{"compound": "amorphous InGaO_x (In/Ga = 1/1)", "system": "Ga atom (bonded to 5 O; to 4 O without the defect; 2.28 Å from the defect) at an O vacancy (charge +2; the missing O was bonded to 1 In and 2 Ga; nearest metals Ga at 1.8 Å, Ga at 2.3 Å, In at 2.5 Å, In at 3.1 Å and In at 3.4 Å)", "method": "LAK on r²SCAN geometries", "remark": "such values missed their lab check; a learned potential made the glass", "quadrupole coupling C_Q of ⁷¹Ga [MHz]": -19.4}
{"compound": "N on Si's site with added H near the interface of nitrided SiO2 on Si(001)", "system": "in the silicon, 2.6 Å away from interface 1", "method": "HISS", "remark": "one site in one model; includes a wider rearrangement of the stack; the passivant doesn't stay bonded at the defect; not checked against measurements", "binding energy (positive if bound) relative to a free H atom (charge 0 before and after) [eV]": 3.93, "binding energy (positive if bound) relative to a free H atom (Fermi level at mid-gap of Si) [eV]": 3.93}
{"compound": "SrF2(111)", "system": "ligand transfer F* + AlCl(CH3)2 → CH3* + AlFCl(CH3), which hands CH3 to a top Sr atom (originally bonded to 7 F), 1.29 nm² cell", "method": "r²SCAN+rVV10", "C-Sr distance at the transition state (a bond that the reaction forms) [Å]": 3.75, "Al-F distance at the transition state (a bond that the reaction forms) [Å]": 1.71, "Al-C distance at the transition state (a bond that the reaction breaks) [Å]": 2.75, "F-Sr distance at the transition state (a bond that the reaction breaks, shortest of 3) [Å]": 4.55, "F-Sr distance at the transition state (a bond that the reaction breaks, longest of 3) [Å]": 7.18, "lower bound on the transition state's imaginary frequency [cm-1]": 135}
{"compound": "amorphous Al₂O₃ film on amorphous InGaZnO₄", "system": "O atom (bonded to 1 H at 0.97 Å and 2 In at 2.15 to 2.22 Å; bonded to the added H; 6.9 Å into the amorphous InGaZnO4 from the interface) at W on Ga's site with added H (charge +4; 6.7 Å into the amorphous InGaZnO4 from the interface) in a stack", "method": "PBEsol ΔSCF on HSE06 geometries", "remark": "atoms' shifts narrowly missed their lab check; one small model of the interface; includes a wider rearrangement of the stack", "core-level O 1s binding-energy shift (relative to the mean line inside the amorphous InGaZnO4 without the defect) [eV]": 1.83, "initial-state part of the O 1s shift (relative to the mean line inside the amorphous InGaZnO4 without the defect) [eV]": 1.15, "final-state (screening) part of the O 1s shift (relative to the mean line inside the amorphous InGaZnO4 without the defect) [eV]": 0.68}
{"compound": "gaseous n-C4F9", "system": "name: nonafluorobutyl radical", "method": "binary-encounter-Bethe (BEB) theory on G0W0 levels//ωB97X-D3(BJ)", "remark": "not checked against measurements", "electron energy at the peak of the ionization cross section [eV]": 118}
{"compound": "β-Ga2O3", "space_group": "C2/m", "system": "C on O's site next to Sn on Ga's site, charge +1, on the O site with 3 Ga at 1.84 to 1.94 Å and the Ga site with 6 O at 1.94 to 2.07 Å, atom: Sn with 5 O at 2.05 to 2.20 Å and 1 C at 2.09 Å, part of the defect", "method": "r2SCAN", "Bader charge of Sn (ground state) [e]": 2.32}
{"compound": "α-quartz silica", "space_group": "P3₂21", "system": "Ir interstitial defect, charge +2, spin 1/2, about C1 symmetry, nucleus: O with 2 Si at 1.68 to 1.70 Å and 1 Ir at 2.19 Å, 2.19 Å from the atom with the most spin", "method": "r²SCAN on HSE06 geometries", "quadrupole coupling eQVzz/h of ¹⁷O [MHz]": 6.34, "net spin on the atom (in its Voronoi cell) [electrons]": 0.003}
{"compound": "single-layer AgSbP₂Se₆ with the CuInP₂S₆ structure", "system": "undistorted form, lattice and atoms fully relaxed", "method": "PBEsol", "remark": "not checked against measurements", "energy relative to the polar form [meV per 10-atom cell]": 34.3}
{"compound": "m-hafnium oxide", "system": "H–In defect pair (Hᵢ–In(Hf)), charge -1, spin 1/2, about C1 symmetry, nucleus: Hf with 7 O at 2.07 to 2.25 Å, 3.2 Å from the atom with the most spin", "method": "r²SCAN on HSE06 geometries", "remark": "this charge is never the stable one", "net spin on the atom (in its Voronoi cell) [electrons]": 0.153}
{"compound": "perovskite CaTiO₃ with 3 Ca replaced by Nd and 3 Ti by Al in a supercell of 8 formula units", "system": "one stress-free quasi-random supercell, space group: P1, pseudocubic axes: a ≤ b ≤ c, single domain, temperature: 0 K, strain: fixed", "method": "PBEsol", "remark": "the same calculation in r2SCAN+rVV10 missed its lab check; the perovskite cell's tilts and polarity may come from its cation order; the cell is polar, so this may be a frozen ferroelectric's response; r2SCAN+rVV10 overestimates undoped CaTiO3's permittivity", "mean static permittivity": 59.5, "static permittivity along a": 71.9, "static permittivity along b": 65.4, "static permittivity along c": 41.2}
{"compound": "a parallel bilayer of GaSe-type AlSe on GaSe in AbbA CaaC stacking", "system": "sites lettered from the bottom, anions in capitals, strained to a common lattice", "method": "r²SCAN+rVV10", "remark": "not checked against measurements", "energy relative to AbbA BccB stacking [meV per unit cell]": -0.06, "interlayer spacing between the facing atomic planes [Å]": 3.342, "electrostatic potential step (vacuum above minus below) [mV]": 40.8, "interlayer shear mode of rigid layers [cm-1]": 13.6, "interlayer breathing mode of rigid layers [cm-1]": 26.3, "electron transfer from the lower layer to the upper [×10¹² cm⁻²]": -1.19}
{"compound": "zinc-blende Si₀.₅Ge₀.₅", "system": "Nb replacing Si, an ordered alloy, charge 0, spin 1/2, about D2d symmetry, nucleus: Nb with 4 Ge at 2.54 Å, part of the defect and with the most spin", "method": "PBEsol on HSE06 geometries", "net spin on the atom (in its Voronoi cell) [electrons]": 0.775}
{"compound": "initial intermediate in aqueous-phase Sn–O bond breaking by HF₂⁻ in the Sn(OH)₃–OSn(OH)₃ cluster model of SnO₂", "system": "6 further explicit waters, etchant at 1 mol/L, a path on which the metal first binds the new group; at this point: with the bond whole and a new group other than water on the metal", "method": "ωB97M-V/SMD//B3LYP-D4", "Sn-O Wiberg bond order (bond to the leaving group)": 0.42, "intrinsic atomic orbital charge on the central Sn [e]": 1.98, "intrinsic atomic orbital charge on the leaving O [e]": -0.85, "Sn-F Wiberg bond order (new bond)": 0.42}
{"compound": "gaseous N,N'-dimethylacetamidine (HMe-amd)", "system": "C atom (bonded to 3 H and N; the higher in binding energy of 2 such), single molecule in vacuum", "method": "all-electron r²SCAN ΔSCF on r²SCAN+rVV10 geometries", "core-level C 1s binding-energy shift (relative to C bonded to 4 H in gaseous CH4) [eV]": 0.58}
{"compound": "In-Ga-Zn oxide (amorphous, 1:1:4 metal atomic ratio)", "system": "Zn atom (bonded to 5 O at 1.98 to 2.34 Å), melt-quench model no. 5, without defects", "method": "HSE06 on r²SCAN geometries", "remark": "such values missed their lab check; a learned potential made the glass", "quadrupole coupling C_Q of ⁶⁷Zn [MHz]": 29.1}
{"compound": "Ti(cyclo[CCHCHCHCH])Cl3 adsorbed on Si/Ti-terminated C54-TiSi2(131) (axes a < b < c)", "method": "RPBE//rev-vdW-DF2", "remark": "the same calculation in rev-vdW-DF2 missed its lab check; an adsorbate's ring lies on the surface, and has nearly left its metal; close to its periodic image, so may depend on the cell's size; some starts fell apart, so it may be short-lived", "formation energy (against Ti(s), CH4(g), HCl(g) and H2(g)) [eV]": 1.65}